First-principles data

PBEsol gives C atoms dispersed at random in the lattice interstices of cubic CoSi₂ [Fm3̄m, #225] (12.1 per 100 lattice sites, begun on the site that a DFT search chose, begun with parallel moments) (remark: the interstitials may not be on their most stable site; many defects may have changed form on relaxing; some light atoms bonded to each other; not fully relaxed) a typical spacing from one carbon atom to the closest other carbon atom of 3.02 Å, a typical d_NN(C→Co) of 1.92 Å, a typical d_NN(C→Si) of 1.82 Å, a typical spacing from one cobalt atom to the closest other cobalt atom of 3.67 Å, a typical d_NN(Co→Si) of 2.23 Å and a typical spacing from one silicon atom to the closest other silicon atom of 2.54 Å.